Simulation summary

Q³ α-cristobalite SiO2(101) surface (4.9 SiOH nm⁻²), band of the antisymmetric C-H stretch of CH3 bonded to Al (4 modes per cell) at the reacting site after the step Hf-O-H* + AlMe3 → Hf-O-AlMe2* + CH4 (earlier: HfCl4 binds at O-H and loses Cl as HCl, then H2O replaces the grafted group's Cl with OH, releasing HCl (three times)), cell area 1.6 nm² | r2SCAN+rVV10 (remark: not checked against measurements; the product may have lower forms) | surface-normal component of the infrared intensity per cell: 21 km/mol